First-principles data

MACE-MPA-0 (machine-learned potential) predicts that BaSrLi4 [Immm] has a formation energy per atom of 0.06 eV per atom. r²SCAN+SOC gives SrMgAl [P4/nmm] a formation energy per atom of -0.18 eV per atom. PBEsol gives Cs₃Au₃P₂ [R-3m] (+0.75% uniaxial strain along [11-20]) an energy difference ΔE with respect to the unstrained lattice of 0.085 meV/atom and a tension-positive uniaxial stress of 0.117 GPa. PBEsol gives ZnAl2TiO6 [R3] a compression modulus of 214 GPa. SG4 gives BaSrWAlO₆ [F-43m] a volume per atom of 11.9 Å^3/atom. PBEsol gives ordered Ba₀.₅Sr₁.₅MgP₂ [Cm] a relative permittivity ε_r (electronic contribution, averaged over directions) of 8.357 and a long-wavelength refractive index n_∞ averaged over polarisation directions of 2.891. SevenNet-l3i5 (machine-learned potential) predicts that WCoGe [P6₃mc] has a shear modulus (VRH average) of 54.35 GPa, a Hill-averaged Young's modulus of 149.4 GPa, a C11 of 320.0 GPa, a C12 of 197.4 GPa, a C13 of 144.6 GPa and a C33 of 226.0 GPa. HSE06+D3(BJ) predicts that BiSbSe₂Te [P2₁/m] (at 2 GPa) has a volume per atom of 26.9 Å^3/atom. LDA predicts that RuAu3 [Pm-3m] (on the lattice of RuPt3) has a softest optical mode frequency at q = 0 (negative if unstable) of 123.0 cm^-1. vdW-DF2 predicts that ThCr2Si2-type LaCo₂P₂ [I4/mmm] (at 6 GPa) has a softest optical mode frequency at q = 0 (negative if unstable) of 108.8 cm^-1. r²SCAN+D3(BJ)-ATM gives Mg₂ZrZn₆ [P6/mmm] a formation energy per atom of -0.17 eV per atom. HSE06 gives Ca₂ScNbO₆ [R-3] (on the lattice of Sr2ScNbO6) (remark: without LO-TO splitting) a top zone-centre optical mode of 776 cm^-1. r2SCAN predicts that In₄Ga₂AlAsSb₆ [Cm] has an average bond length from Ga to its 4 closest atoms of 2.670 angstrom and an average bond length from In to its 4 closest atoms of 2.797 angstrom. HSE06 predicts that AgAlSnTe₄ [I-4] has a computed VBM–CBM gap of 1.32 eV. SevenNet-l3i5 (machine-learned potential) gives Cs₂AuF [R-3m] (remark: without LO-TO splitting) a top zone-centre optical mode of 83 cm^-1. PBEsol gives SrCa₂PbSe₄ [P2/m] a volume per atom of 27.3 Å^3/atom.